First-principles data

We ran r2SCAN+rVV10 on a surface Ni atom (bonded to 4 Si, and to Ga of the adsorbate; 0.1 Å above the adsorbate-free surface's top heavy atom) beside reacted GaEt3 (split into C2H5Ga (on Ni) and 2 × C2H5 (on Si)) on pristine NiSi(010) in the Pnma setting with b as the smallest lattice parameter (surface concentration Γ = 0.89 nm⁻²) (remark: the thin slab distorts; the surface is metastable, as it has a lower form; other products may be lower) and found that its minimum Ni–Si bond length is 2.20 Å, its longest Ni–Si bond length is 2.38 Å and its bond length between surface Ni and adsorbate Ga is 2.32 Å.